CaAg2F5 (Pbcn, no. 60) by HSE06 → calculated band gap Eg 0.00 eV
Ca8Cu2Zn (Cm, no. 8) by r²SCAN → unscreened plasma frequency 2.31 eV, RMS Fermi velocity 3.01 ×10⁵ m/s, bulk resistivity × electron mean free path 30.2 ×10⁻¹⁶ Ω m², smallest principal plasma frequency 2.00 eV, largest principal value of ωp 2.60 eV, product of bulk resistivity and mean free path (ρ0λ) along the optimal axis 25.2 ×10⁻¹⁶ Ω m²
TiTaMnFe (F-43m, no. 216) by r²SCAN → reflectance at a wavelength of 450 nm 62 %, reflectance at a wavelength of 550 nm 58 %, reflectance at a wavelength of 633 nm 57 %, reflectance at a wavelength of 650 nm 57 %
SrCaMgSbAs (Cmc2_1, no. 36) by HSE06 → calculated band gap Eg 1.21 eV
Mn4CoRu (Cmmm, no. 65) by r²SCAN → formation enthalpy -0.10 eV atom⁻¹
Li4Fe3Sn2V3O16 (P1) by r²SCAN+U → absolute local spin moment on Fe including SOC 3.97 Bohr magnetons
Mn6O7F5 (P1, no. 1) by r²SCAN+U shifted to the HSE06 gap → RI at 589 nm (vibration direction 41° from a) 2.00, principal refractive index at 589 nm (axis inclined 39° to c) 2.26, RI at 589 nm (vibration direction 49° from a) 2.37
YSc2AlS6 (R3) by r²SCAN → 4d orbital population per Y atom (occupied states) 1.7, 3d orbital population per Sc atom (occupied states) 1.5, 3p orbital population per Al atom (occupied states) 1.7, 3p orbital population per S atom (occupied states) 4.8, S 3p-band center vs. VBM (occupied states) -2.02 eV
CaHfIrO6 (P-31c, no. 163) by r²SCAN → mean Ca Bader volume 12.3 Å3, mean Hf Bader volume 10.1 Å3, mean Ir Bader volume 10.6 Å3, mean O Bader volume 14.5 Å3
TiFeCoZn (Pmmm, no. 47) by r²SCAN → abs(CQ) for Zn 9.84 MHz, max. NQR freq. (Zn) 2.95 MHz
TiPt6Sb (P4/mmm, no. 123) by r²SCAN → modulus of rigidity 49.6 GPa, Young's modulus (Y) 139 GPa, Poisson coefficient 0.40, ρ 17.5 g/cm^3, bulk modulus −V(∂P/∂V) 222 GPa, universal elastic anisotropy index 0.60
CaMg2 (Fd-3m, no. 227) by r²SCAN → Vzz at the Ca nucleus 0.00 ×10²¹ V/m², Vzz at the Mg nucleus -0.18 ×10²¹ V/m², quadrupole asymmetry parameter for magnesium 0.00, abs(CQ) for Mg 0.847 MHz, max. NQR freq. (Mg) 0.254 MHz